Computed values

According to mBEEF, BrF<sub>3</sub>PdRbTl in Pm, No. 6 (-2% biaxial strain in the (001) plane) has a computed smallest direct gap of 1.879 eV.
According to DD-PBE0, strontium zinc arsenide (SrZnAs) in C2/m, No. 12 (on the lattice of SrZnP) has a computed smallest direct gap of 1.352 eV.
At the rVV10 level, phosphorus trichloride (PCl<sub>3</sub>) in P6<sub>3</sub>, No. 173 (at 1 GPa) shows a computed smallest direct gap of 3.576 eV.
According to M06, yttrium palladium phosphide (YPdP) in F-43m, No. 216 has a computed smallest direct gap of 2.125 eV.
According to GW (G₀W₀@r2SCAN), Ge5SSe3Te in R3m has a computed smallest direct gap of 0.714 eV.
At the r²SCAN level, AgAlO2 in Pna21 shows a computed smallest direct gap of 1.490 eV.
At the r²SCAN level, YIn2AlN4 in Pm (on the lattice of YGa2AlN4) shows a computed smallest direct gap of 1.864 eV.
At the r2SCANh level, chalcopyrite beryllium silicon nitride in I-42d, No. 122 (-1% biaxial strain in the (110) plane) shows a computed smallest direct gap of 4.856 eV.